Calculated properties

A pair made of Nb incorporated on the Hf sublattice and Al incorporated on the Hf sublattice in monoclinic hafnium oxide (P2_1/c) (most stable geometry for each charge state) was studied in hybrid DFT (HSE06) (remark: the pair may not be bound; the supercell may bias an open shell's anisotropy; not checked against measurements), where its linear strain dependence of the formation energy under in-plane biaxial tension on (001), defect charge -2, Fermi level pinned at the valence band edge equals 87 meV/% and its dE_f/dε (uniaxial stress ∥ [100], tensile ε > 0, q = -2, E_F = E_VBM) equals -70 meV/%.
Hf on Si's site next to N on O's site in alpha-quartz SiO2 (P3221) (in its lowest form at each charge) was studied in DD-r2SCAN (remark: the supercell may bias an open shell's anisotropy; not checked against measurements), where its linear strain dependence of the formation energy under in-plane biaxial tension on (001), defect charge +1, Fermi level pinned at the valence band edge equals -61 meV/%, its lowest slope of formation energy vs. tensile strain among defect orientations, uniaxial stress along [100], charge +1, Fermi level at the valence band maximum equals -112 meV/% and its max. dE_f/dε over orientations (uniaxial stress ∥ [100], tensile ε > 0, q = +1, E_F = E_VBM) equals 83 meV/%.